Compound	Space group	Case	Theory	Remark	Result
MgLaAgIn (110)	F-43m, cubic	10.3 Å thick film	r2SCAN meta-GGA	-	surface energy 0.86 J/m2
NbAg3	Fm-3m, cubic	-	DFT-LDA	-	B0 174 GPa
SnO	-	N substituting for O in a sheet, 5.56% N	r2SCAN+rVV10	-	E_vac − EF 5.25 eV
FeIr2Pd	R3m	(11-20) surface, 4.0 Å film	HISS	doubtful	E_vac − EF 4.30 eV
Fe2Rh5AuAl4	I4/mmm, tetragonal	-	MACE-MPA-0 (machine-learned potential)	doubtful: it relaxed to a cell whose proportions differ from the given one's by over 8%	atomic volume 14.0 Å³ per atom
SrTcO3	Imma, orthorhombic	neutral oxygen vacancy (4-fold site), 30-atom cell, μi = μi(pure element)	r2SCAN meta-GGA	-	ΔEf 4.44 eV
LaYCu4Si4	Cmmm	-	r2SCAN meta-GGA	-	calculated VBM–CBM gap 0.00 eV
MgGdAg	P-62m	(10-10) surface, 13.2 Å film	HSE06 hybrid DFT	not the ground state	calculated VBM–CBM gap 0.00 eV
PdPtGe2S8	C2/m	-	PET-OMat-S (machine-learned potential)	doubtful: it includes the strain energy of another functional's geometry	alloy formation enthalpy from the P2/m parent compounds PdGeS4 and PtGeS4 -0.814 meV per atom
Y3NiGa3Sn2	P31m	neutral Sn vacancy, 27-atom cell, from the pure elements	r2SCAN meta-GGA	-	ΔEf 1.48 eV
In3Ga3S2Te4	Cm, monoclinic	-	HSE06+D3	-	atomic volume 31.2 Å³ per atom
Pd4Te (010)	Fdd2, orthorhombic	13.2 Å thick film	vdW-DF-cx	-	E_vac − EF 4.62 eV
RhCu8	I4/mmm, tetragonal	-	MACE-MPA-0 (machine-learned potential)	-	atomic volume 12.3 Å³ per atom
Mo12IrNiAl2	Pmm2, orthorhombic	neutral nitrogen interstitial defect, cell size N_atoms = 32	r2SCAN meta-GGA	-	largest atomic shift in the host crystal 0.345 Å
TiGa	I41/amd	(001) surface, 19.2 Å film	r2SCAN meta-GGA	-	surface energy 1.48 J/m2
TbNiBC	P4/nmm	Pd substituting for Ni, 1 in 8	r2SCAN meta-GGA	-	N(E) within ~0.4 eV of EF 0.537 states/eV per atom; near-EF spin polarization -56.69 %; total spin magnetic moment of the cell 48.89 μB; maximum atom-resolved spin moment 5.945 μB
Mg2HgZn2Te5	Imm2, orthorhombic	neutral zinc-on-magnesium antisite, cell size N_atoms = 30	DFT-LDA	-	calculated max. energy gap near EF 0.670 eV; calculated HOMO-LUMO gap 0.670 eV
Ga12Sn3Sb6TeS2	Fmm2, orthorhombic	-	HSE06 hybrid DFT	-	formation energy from the elements -0.21 eV atom⁻¹
Cd3ZnS3Se	Cm	(010) surface, 10.2 Å film	HISS	-	calculated VBM–CBM gap 3.13 eV
CrAs2	Pnn2, orthorhombic	neutral copper interstitial defect, supercell of 36 atoms, under arsenic-rich conditions	optB86b-vdW	doubtful: it includes the strain energy of another functional's geometry	ΔEf 1.52 eV
Ba3Ge4 (100)	Immm, orthorhombic	4.2 Å thick film	GGA-PBEsol	-	surface energy 0.61 J/m2
Cs3H2F	Immm	-	PET-MAD-S 1.6+D3(BJ) (machine-learned potential)	without LO-TO splitting	highest phonon wavenumber at q = 0 (without LO–TO splitting) 620 cm-1
CaTi2O4	Cmcm, orthorhombic	substitutional silver on the calcium site, site fraction 1/6	DFT-LDA	doubtful: it includes the strain energy of another functional's geometry	substitution energy 4.74 eV
CoNiAs	F-43m	(110) surface, 5.7 Å film	WC	-	E_vac − EF 4.49 eV
Sc6WSb2 (10-10)	P-62m, hexagonal	19.6 Å thick film	HSE06 hybrid DFT	-	E_vac − EF 2.94 eV
Mn3PtS8	R-3m, rhombohedral	-	HISS	-	conduction-band effective mass 0.44 m_e
2H-TaSe2	P6_3/mmc, hexagonal	substitutional lanthanum on the tantalum site, site fraction 1/8	vdW-DF-C09	-	substitution energy 0.16 eV
LaFe3B4O12	R32, rhombohedral	substitutional sulfur on the oxygen site (site 3 of 3), 8.33% S doping	PBEsol+U	not the ground state	total spin magnetic moment of the cell 15 μB; maximum atom-resolved spin moment 4.313 μB
TaZn3	P63/mmc	(10-11) surface, 9.4 Å film	BEEF-vdW	-	N(E) within ~0.2 eV of EF 0.637 states/eV per atom
InGa3AsSb3	R3m, rhombohedral	-	GGA-PBEsol	-	formation energy from the elements -0.11 eV atom⁻¹
LiNbO3-type MgTiO3	R3c	(11-20) surface, 5.1 Å film	MACE-MPA-0+D3(BJ) (machine-learned potential)	-	surface energy 1.57 J/m2
Mg3Cd3SSe5	Cm, monoclinic	substitutional bismuth on the magnesium site (site 2 of 3), site fraction 1/9	MACE-MPA-0 (machine-learned potential)	-	substitution energy 2.75 eV